Calculated properties

- aqueous HF2⁻ cleavage of the Si-Sb bond of the Si(OH)3-SbH2 cluster, a model of antimony-doped silicon, 3 extra explicit H2O, [etchant] = 1 M, associative pathway: ωB97M-V/SMD//B3LYP-D4 (remark: this method missed its lab check) ΔE‡_elec(gas) contribution to ΔG‡ (25 °C) -111.2 kJ mol⁻¹, continuum solvation contribution to the Gibbs energy of activation at 25 °C 90.3 kJ mol⁻¹, ΔZPE‡ at 25 °C 15.6 kJ mol⁻¹, thermal correction to ΔH‡ at 25 °C (ZPE not included) -3.2 kJ mol⁻¹, −TΔS contribution to ΔG‡ at 25 °C 61.7 kJ mol⁻¹
- gaseous CoCp(OH2), name: aqua(cyclopentadienyl)cobalt: binary-encounter-Bethe (BEB) theory on G0W0 levels//ωB97X-D3(BJ) (remark: not checked against measurements) maximum of the total ionization cross section σ_ion(E) for electron collisions 20.9 Å², electron energy at the ionization cross section maximum 80 eV
- PtAl2 (Fm-3m), molybdenum at the aluminum position: RPBE on r2SCAN geometries (remark: not checked against measurements) solution energy of Mo relative to bulk Mo and bulk Al 2.26 eV
- amorphous In-Zn oxide (In:Zn = 1:2), Zn atom (bonded to 5 O at 1.97 to 2.35 Å), defect-free, quenched sample 3: r2SCAN (remark: such values missed their lab check; a learned potential made the glass) ⁶⁷Zn quadrupolar coupling constant C_Q 25.1 MHz, electric-field-gradient (EFG) asymmetry η 0.57
- oxidative insertion of Ru(dmbd)(CO)2 into H2S affording RuH(dmbd)(SH)(CO)2 in the gas phase, dmbd: 2,3-dimethylbutadiene: r2SCAN-D4//ωB97X-D3(BJ) (remark: the same calculation in ωB97M-V missed its lab check on transition metals' reaction enthalpies; a species has a lower, rearranged form; the path may end in a higher isomer of the product) ΔH_rxn at 298 K -77.3 kJ mol⁻¹
- indium gallium oxide (amorphous, 1 In per 2 Ga), Ga atom (bonded to 4 O; to 5 O without the defect; 2.81 Å from the defect) at interstitial H (charge -1; as a hydroxyl; nearest metals Ga at 2.4 Å, In at 2.7 Å, Ga at 2.8 Å, Ga at 3.1 Å and Ga at 3.2 Å): r2SCAN (remark: such values missed their lab check; a learned potential made the glass; metals trap two of the electrons, and in HSE06 such forms are almost never as stable as charge +1; includes a lasting rearrangement of the glass) ⁷¹Ga QCC (C_Q) 13.8 MHz, electric-field-gradient (EFG) asymmetry η 0.73
- amorphous In-Ga-Zn oxide (In:Ga:Zn = 2:1:3), In atom (bonded to 4 O; to 5 O without the defect; 2.75 Å from the defect) at an O vacancy (charge 0; the missing O was bonded to 2 In, 1 Ga and 1 Zn; nearest metals In at 1.7 Å, Zn at 1.9 Å, Ga at 2.1 Å, In at 2.7 Å and Zn at 3.7 Å): LAK on r2SCAN geometries (remark: such values missed their lab check, which had only other elements; a learned potential made the glass) indium-115 quadrupolar coupling C_Q -169 MHz
- pre-reactive complex for the protonolysis reaction NiCl2 + CH3SH → Ni(CH3S)Cl + HCl in the gas phase, triplet multiplicity: ωB97X-D3(BJ) H-Cl bond distance (bond that forms during the reaction) 3.10 Å, Mayer bond order of the H–Cl bond formed in the reaction 0.00
- solid Sn(C16H36N3O)2 (C16H36N3O has SMILES CC(C)(C)NCC([O-])(CNC(C)(C)C)CNC(C)(C)C), molecular crystal, SG P21/c, 4 f.u./primitive cell: r2SCAN+rVV10//rev-vdW-DF2 (remark: the same calculation in rev-vdW-DF2 missed its lab check on differences between like compounds) electronic sublimation energy (no vibrational corrections) 178.3 kJ mol⁻¹, molar enthalpy of sublimation at T = 298 K, taken as the electronic sublimation energy minus 2RT 173.4 kJ mol⁻¹
- InGaZnO4 glass, reaction In-O + NH3 → In-NH2 + H-O of one molecule with one In-O bond, for one 2.09 Å bond chosen for a low-energy transition state, attacked In bonded to 5 O, leaving O bonded to 1 Zn and 2 In at 93° and 132° to that bond: r2SCAN+rVV10 (remark: this method missed its lab check on reaction energies; a learned potential made the glass; other bonds change too; the search is unsure in glasses with a metal; includes a lasting rearrangement of the glass) reaction Gibbs energy at 25 °C and 1 bar partial pressure of each gas 0.86 eV, reaction Gibbs energy at 400 °C and 1 bar partial pressure of each gas 1.51 eV, reaction Gibbs energy at 900 °C and 1 bar partial pressure of each gas 2.32 eV
- amorphous SiO2 with 2.1 OSiMe3 and 2.1 OH per nm², etch step (*O)3Si(OSi(CH3)3) + HF(g) + HF(g) → (*O)3SiF + HF(g) + Si(CH3)3(OH)(g) (HF replacing OSi(CH3)3, with a second HF as the proton's relay), at the Si that starts bonded to O at 1.59, O at 1.61, O at 1.65 and O at 1.65 Å, whose 1.59 Å bond breaks, 1.45 nm² cell: transition-state theory on r2SCAN+rVV10 (remark: this method missed its lab check on barriers; one patch of a glass that a learned potential made; one site of one small amorphous model; the products lie above the transition state) log10 k (k in s⁻¹, reaction from the adsorbed state, 25 °C) -0.1, log10 k (k in s⁻¹, reaction from the adsorbed state, 250 °C) 4.9, log10 k (k in s⁻¹, reaction from the adsorbed state, 600 °C) 7.5
- Hf-O bond breaking by H3PO4(aq) in HfO2 modeled as a Hf(OH)3-OHf(OH)3 cluster, 2 additional explicit H₂O, etchant at 1 mol L⁻¹, path starting with binding of the new group at the metal center: PBE0-D3(BJ)/SMD//B3LYP-D4 (remark: this method missed its lab check; includes the metal's uptake of water; the metal may hold too few waters; forms with a further bridge, which can be much lower, were left out) free energy of the pre-reaction complex with respect to the isolated reactants at 25 °C -73.5 kJ mol⁻¹, Gibbs free energy change at 25 °C from the separated reactants to transition state 1 (Hf-O bond-forming step) -53.4 kJ mol⁻¹, Gibbs free energy of the first intermediate (bond intact, new non-water ligand on the metal) relative to the separated reactants at 25 °C -64.5 kJ mol⁻¹, ΔG(separated reactants → Int2) at 25 °C, with the bond still intact and a new ligand other than water on the metal -112.9 kJ mol⁻¹, TS3 free energy referenced to the free reactants (H transfer, 25 °C) -99.9 kJ mol⁻¹, free energy of intermediate 3 with respect to the isolated reactants at 25 °C (bond not yet cleaved, metal bearing a new group other than water) -114.3 kJ mol⁻¹